LAK on r2SCAN geometries predicts that an In atom (bonded to 6 O at 2.09 to 2.44 Å) in amorphous In-Ga-Zn oxide (In:Ga:Zn = 3:2:1) (defect-free, quenched sample 4) (remark: such values missed their lab check, which had only other elements; a learned potential made the glass) has a ¹¹⁵In C_Q of -182 MHz.
r2SCAN with semicore states gives an In atom (bonded to 6 O at 2.12 to 2.29 Å) in amorphous In-Ga-Zn-O (In:Ga:Zn = 4:1:1) (defect-free, quenched sample 7) (remark: such values missed their lab check, which had only other elements; a learned potential made the glass) a ¹¹⁵In C_Q of -195 MHz.
r2SCAN predicts that an In atom (bonded to 5 O; to 6 O without the defect; 2.37 Å from the defect) at an O vacancy holding one H (charge +1; as H on metal; the missing O was bonded to 4 In; nearest metals In at 2.1 Å, In at 2.2 Å, In at 2.4 Å, In at 2.8 Å and Zn at 3.7 Å) in non-crystalline In-Zn oxide of metal composition In:Zn = 2:1 (remark: such values missed their lab check, which had only other elements; a learned potential made the glass; the structure isn't a minimum in HSE06) has a ¹¹⁵In C_Q of -157 MHz and an electric-field-gradient (EFG) asymmetry η of 0.59.
r2SCAN predicts that an In atom (bonded to 5 O; 3.13 Å from the defect) at interstitial H (charge -1; as a hydroxyl; nearest metals In at 2.6 Å, In at 2.6 Å, In at 2.7 Å, In at 2.8 Å and In at 3.1 Å) in amorphous In-Ga-Zn oxide (In:Ga:Zn = 10:1:1) (remark: such values missed their lab check, which had only other elements; a learned potential made the glass; it may ionize in a larger cell; metals trap two of the electrons, and in HSE06 such forms are almost never as stable as charge +1) has a ¹¹⁵In C_Q of -232 MHz and an electric-field-gradient (EFG) asymmetry η of 0.70.
HSE06 on r2SCAN geometries gives an In atom (bonded to 6 O; 3.86 Å from the defect) at an O vacancy (charge +2; the missing O was bonded to 3 In; nearest metals In at 2.2 Å, In at 2.4 Å, In at 2.7 Å, Zn at 2.9 Å and In at 3.4 Å) in non-crystalline In-Zn oxide of metal composition In:Zn = 5:1 (remark: such values missed their lab check, which had only other elements; a learned potential made the glass) a ¹¹⁵In C_Q of 205 MHz.
LAK on r2SCAN geometries predicts that an In atom (bonded to 6 O at 2.18 to 2.24 Å) in amorphous In-Ga-Zn oxide (In:Ga:Zn = 2:1:3) (defect-free, quenched sample 4) (remark: such values missed their lab check, which had only other elements; a learned potential made the glass; the sign means little, as η is near 1) has a ¹¹⁵In C_Q of -129 MHz.
r2SCAN predicts that an In atom (bonded to 5 O; 3.67 Å from the defect) at an O vacancy (charge 0; the missing O was bonded to 2 In and 2 Zn; nearest metals In at 1.2 Å, Zn at 2.0 Å, In at 2.5 Å, Zn at 2.7 Å and Zn at 3.6 Å) in non-crystalline In-Zn oxide of metal composition In:Zn = 1:5 (remark: such values missed their lab check, which had only other elements; a learned potential made the glass) has a ¹¹⁵In C_Q of 331 MHz and an electric-field-gradient (EFG) asymmetry η of 0.66.
LAK on r2SCAN geometries gives an In atom (neighbours O at 2.06, 2.13, 2.14, 2.20 and 2.24 Å; nearest metal Ga at 3.05 Å; 2.21 Å from the defect) at an O vacancy (charge +2; the missing O was bonded to 1 In and 2 Ga; nearest metals Ga at 2.1 Å, In at 2.2 Å, Ga at 2.6 Å, Ga at 2.8 Å and In at 3.6 Å) in non-crystalline In-Ga oxide of metal composition In:Ga = 2:1 (remark: such values missed their lab check, which had only other elements; a learned potential made the glass; includes a lasting rearrangement of the glass; the sign means little, as η is near 1) a ¹¹⁵In C_Q of -290 MHz and an electric-field-gradient (EFG) asymmetry η of 0.91.
r2SCAN predicts that an In atom (bonded to 5 O; 3.37 Å from the defect) at interstitial H (charge -1; as H on metal; nearest metals Ga at 1.6 Å, Zn at 2.7 Å, Ga at 3.1 Å, Ga at 3.2 Å and Zn at 3.3 Å) in amorphous In-Ga-Zn oxide (In:Ga:Zn = 1:4:1) (remark: such values missed their lab check, which had only other elements; a learned potential made the glass; usually not the lowest form at this charge) has a ¹¹⁵In C_Q of 235 MHz and an electric-field-gradient (EFG) asymmetry η of 0.73.
r2SCAN with semicore states predicts that an In atom (bonded to 6 O at 2.08 to 2.34 Å) in non-crystalline In-Zn oxide of metal composition In:Zn = 1:3 (defect-free, quenched sample 5) (remark: such values missed their lab check, which had only other elements; a learned potential made the glass) has a ¹¹⁵In C_Q of -229 MHz.
r2SCAN with semicore states gives an In atom (bonded to 4 O at 2.00 to 2.22 Å) in amorphous In-Ga oxide (In:Ga = 3:1) (defect-free, quenched sample 7) (remark: such values missed their lab check, which had only other elements; a learned potential made the glass) a ¹¹⁵In C_Q of -441 MHz.
HSE06 on r2SCAN geometries predicts that an In atom (bonded to 5 O; 3.43 Å from the defect) at an O vacancy with one H 2.3 Å away (charge -1; as H on metal; the missing O was bonded to 1 In and 3 Zn; the metals nearest to the vacant site are In at 1.5 Å, Zn at 1.7 Å, Zn at 1.9 Å, Zn at 2.4 Å and Zn at 3.4 Å) in amorphous In-Zn oxide (In:Zn = 1:1) (remark: such values missed their lab check, which had only other elements; a learned potential made the glass; it may ionize in a larger cell; metals trap two of the electrons, and in HSE06 such forms are almost never as stable as charge +1) has a ¹¹⁵In C_Q of 386 MHz.